Computed values

1. rhombohedral In2Ga2AlAs5 [R3m]: PET-OMat-S (machine-learned potential) formation enthalpy -0.30 eV/atom